Simulation summary

1. monoclinic Mo$_2$S$_2$Se$_4$Si in No. 14: G0W0 from r2SCAN (with r2SCAN's spin-orbit coupling added) theoretical lowest direct energy gap at the G0W0 level including spin–orbit interaction 1.71 eV, theoretical G₀W₀+SOC gap difference E$_g$(direct) − E$_g$(fundamental) 0.28 eV
2. Hg3AsSCl in P3m1: G0W0 from r2SCAN (with r2SCAN's spin-orbit coupling added) theoretical lowest direct energy gap at the G0W0 level including spin–orbit interaction 3.29 eV, theoretical G₀W₀+SOC gap difference E$_g$(direct) − E$_g$(fundamental) 0.25 eV
3. triclinic I$_4$Nb$_2$SeTe$_3$ in No. 1: G0W0 from r2SCAN (with r2SCAN's spin-orbit coupling added) theoretical lowest direct energy gap at the G0W0 level including spin–orbit interaction 1.53 eV, theoretical G₀W₀+SOC gap difference E$_g$(direct) − E$_g$(fundamental) 0.06 eV
4. β-gallium monoselenide: G0W0 from r2SCAN (with r2SCAN's spin-orbit coupling added) theoretical lowest direct energy gap at the G0W0 level including spin–orbit interaction 2.20 eV, theoretical G₀W₀+SOC gap difference E$_g$(direct) − E$_g$(fundamental) 0.00 eV
5. monoclinic Cl$_2$S$_2$Ta in No. 12: G0W0 from r2SCAN (with r2SCAN's spin-orbit coupling added) theoretical lowest direct energy gap at the G0W0 level including spin–orbit interaction 3.06 eV, theoretical G₀W₀+SOC gap difference E$_g$(direct) − E$_g$(fundamental) 0.02 eV
6. tetragonal KMgP in No. 129: G0W0 from r2SCAN theoretical lowest direct energy gap at the G0W0 level including spin–orbit interaction 2.97 eV, theoretical G₀W₀+SOC gap difference E$_g$(direct) − E$_g$(fundamental) 0.04 eV
7. Cs7Ca2H11 in I4/mmm: G0W0 from r2SCAN (with r2SCAN's spin-orbit coupling added) theoretical lowest direct energy gap at the G0W0 level including spin–orbit interaction 4.86 eV
8. tetragonal As$_2$Mg$_4$Te$_3$Zn$_2$ in No. 119: G0W0 from r2SCAN (with r2SCAN's spin-orbit coupling added) theoretical lowest direct energy gap at the G0W0 level including spin–orbit interaction 1.26 eV, theoretical G₀W₀+SOC gap difference E$_g$(direct) − E$_g$(fundamental) 0.00 eV
9. rhombohedral Ag$_2$O$_{11}$Ta$_4$ in No. 167: G0W0 from r2SCAN (with r2SCAN's spin-orbit coupling added) theoretical lowest direct energy gap at the G0W0 level including spin–orbit interaction 4.31 eV, theoretical G₀W₀+SOC gap difference E$_g$(direct) − E$_g$(fundamental) 0.04 eV
10. trigonal Hf$_2$S$_6$Th in No. 162: G0W0 from r2SCAN (with r2SCAN's spin-orbit coupling added) theoretical lowest direct energy gap at the G0W0 level including spin–orbit interaction 3.34 eV, theoretical G₀W₀+SOC gap difference E$_g$(direct) − E$_g$(fundamental) 0.37 eV
11. monoclinic Al$_3$GaTe$_6$ in No. 4: G0W0 from r2SCAN (with r2SCAN's spin-orbit coupling added) theoretical lowest direct energy gap at the G0W0 level including spin–orbit interaction 2.68 eV, theoretical G₀W₀+SOC gap difference E$_g$(direct) − E$_g$(fundamental) 0.38 eV
12. monoclinic gallium(III) arsenate (GaAsO$_4$) in No. 14: G0W0 from r2SCAN (with r2SCAN's spin-orbit coupling added) theoretical lowest direct energy gap at the G0W0 level including spin–orbit interaction 5.79 eV, theoretical G₀W₀+SOC gap difference E$_g$(direct) − E$_g$(fundamental) 0.15 eV